vacuum-separated Hf0.5Zr0.5O2 (001) slab containing 6 cation planes and constructed from the non-centrosymmetric orthorhombic structure (space group Pca2_1), polar axis c, Hf and Zr in alternate planes, at +1.5% biaxial strain, bare, faces named by its polarization as cut by HSE06 on r2SCAN+rVV10 geometries (remark: not checked against measurements; the film left that phase as it relaxed, and what it became depends on the search; the k-mesh can miss a band edge) -> electron affinity E_vac − EC on the side with positive bound polarization charge 2.86 eV, electron affinity (negative polarization face) 2.86 eV